DFT results

crystal	case	functional	remark	result
amorphous InGaZnO$_4$ generated with a cooling rate of 3 K/ps	O atom (bonded to 1 In, 1 Ga and 1 Zn at 1.81 to 2.09 Å), defect-free quenched configuration #3	HSE06 on r²SCAN geometries	such values missed their lab check; a learned potential made the glass	¹⁷O C_Q 5.12 MHz
Si(100)-(2×1), with one OH and one H on each dimer, and every OH on the same side of the row	Cl atom (bonded to Si of the surface; one of 2 alike) of reacted Cl2 (split into 2 × Cl (on Si)), coverage 0.85 per nm²	r²SCAN+rVV10	other products may be lower	adsorbate–substrate bond distance d(Cl–Si) 2.08 Å; height along the surface normal, measured from the adsorbate-free slab's topmost heavy atom -0.1 Å
CH$_2$CHC(CCH)CHC* + O* → CHCHC(CCH)CHC* + OH* on Ru(10$\bar{1}$5)	-	harmonic transition-state theory on RPBE//rev-vdW-DF2	-	common logarithm of the rate constant of the forward reaction in s⁻¹ per site, at 200 °C and unit coverages -4.8; common logarithm of the rate constant of the forward reaction in s⁻¹ per site, at 300 °C and unit coverages -1.6; common logarithm of the rate constant of the forward reaction in s⁻¹ per site, at 400 °C and unit coverages 0.6; log10 of the reverse rate constant in s⁻¹ at 300 °C, per site at unit coverages 0.7
a-SiO$_2$ (4.1 OH/nm²)	F atom (in a molecule with no bond to the surface; bonded to C; one of 6 alike) of intact adsorbed hexafluoroacetylacetone (enol), at a coverage of 0.69/nm²	PBEsol ΔSCF on r²SCAN+rVV10 geometries	not checked against measurements; one small patch, and a learned potential made the glass; the surface is metastable, as it has a lower form	ΔE$_B$(F 1s) vs. Hhfac(g) (F bound to C, 1.34 Å from its heavy neighbor) -0.71 eV
tBuNH2 adsorbed on amorphous HfO2 with 6.7 OH per nm²	adsorbed without dissociation, 0.84/nm²	ωB97M-V//r²SCAN+rVV10	not checked against measurements; one small patch, and a learned potential made the glass	adsorption energy, defined as E(adsorbate/surface) − E(surface) − E(free adsorbate) -1.45 eV